Simulation summary

We ran r²SCAN on tetragonal Ca$_{4}$MgPtSi$_{2}$ in I4/mcm and found that its crystallographic density D$_{x}$ is 3.87 g/cc, its energy relative to the most stable decomposition products is 47 meV per atom, its cohesive energy E$_{c}$ is 3.77 eV per atom and its DOS at the Fermi level is 0.14 per eV per atom.
When hexagonal Mn$_{3}$AlC$_{2}$ in P6$_{3}$/mmc is calculated with r²SCAN, the crystallographic density D$_{x}$ is 5.69 g/cc, the energy relative to the most stable decomposition products is 50 meV per atom, the cohesive energy E$_{c}$ is 4.86 eV per atom and the DOS at the Fermi level is 0.18 per eV per atom.
We ran r²SCAN on SnGe7P16 in P2/m and found that its crystallographic density D$_{x}$ is 3.37 g/cc and its cohesive energy E$_{c}$ is 3.52 eV per atom.
When tetragonal BiTiO$_{3}$ in P4$_{1}$2$_{1}$2 is calculated with r2SCAN+U+rVV10, the crystallographic density D$_{x}$ is 7.50 g/cc, the energy relative to the most stable decomposition products is 72 meV per atom and the DOS at the Fermi level is 0.07 per eV per atom.
When MgCdZnO3 in P4/nmm is calculated with r²SCAN, the crystallographic density D$_{x}$ is 6.34 g/cc, the energy relative to the most stable decomposition products is 135 meV per atom and the cohesive energy E$_{c}$ is 3.95 eV per atom.
We ran r²SCAN on orthorhombic Ba$_{3}$ZnP$_{3}$ in Cmce (no spin) and found that its crystallographic density D$_{x}$ is 4.42 g/cc, its cohesive energy E$_{c}$ is 3.59 eV per atom and its DOS at the Fermi level is 0.922 per eV per atom.
We ran r2SCAN+U on Fe2WO6 in Aea2 and found that its crystallographic density D$_{x}$ is 4.96 g/cc and its energy relative to the most stable decomposition products is 96 meV per atom.
We ran r²SCAN on LiZr8CoPd8Pb8 in P-42m and found that its crystallographic density D$_{x}$ is 10.07 g/cc, its cohesive energy E$_{c}$ is 4.66 eV per atom and its DOS at the Fermi level is 0.279 per eV per atom.